DFT results

Formula; Space group; Functional; Formation energy [eV/atom]
Sc₄ZrRh; P4/mmm; DFT-r2SCAN; -0.33